DFT results

According to r2SCAN+rVV10, Cs3AlCl6 in No. 12 has a volume of 34 Å³ per atom.